DFT results

* hydroxylated bixbyite In2O3(111) surface with 3.4 bridging OH groups per nm², Si atom (in Cl5Si2; bonded to 2 Cl and Si, and to 2 O of the surface) of the adsorbed product of the step O-H* + Si2Cl6 → O-Si(SiCl3)Cl2* + HCl (SiCl3 = trichlorosilyl), adsorption density 0.56 nm⁻²: r2SCAN+rVV10 (remark: the product may have lower forms) smallest bonded Si–Cl distance 2.13 Å, Si-Cl bond length (max) 2.23 Å, silicon–silicon bond length 2.38 Å, shortest Si(adsorbate)–O(surface) bond length 1.65 Å, Si-O bond length to surface (max) 1.83 Å, perpendicular height above the outermost heavy atom of the adsorbate-free substrate 1.2 Å
* adsorbate-free Pd(111), Si atom (in Cl2Si; bonded to 2 Cl, and to 3 Pd of the surface) of reacted SiH2Cl2 (split into Cl2Si (on Pd) and 2 × H (on Pd)), adsorption density 0.95 nm⁻²: r2SCAN+rVV10 (remark: other products may be lower) smallest bonded Si–Cl distance 2.06 Å, Si-Cl bond length (max) 2.09 Å, shortest Si(adsorbate)–Pd(surface) bond length 2.25 Å, Si-Pd bond length to surface (max) 2.61 Å, perpendicular height above the outermost heavy atom of the adsorbate-free substrate 1.8 Å